First-principles data

Al8P2Bi3Sb3 [P3m1, trigonal] by MACE-MPA-0 (machine-learned potential) => bulk modulus 56 GPa
CsCl-type MnHg by revTPSS => magnetic moment 0.0 μB per atom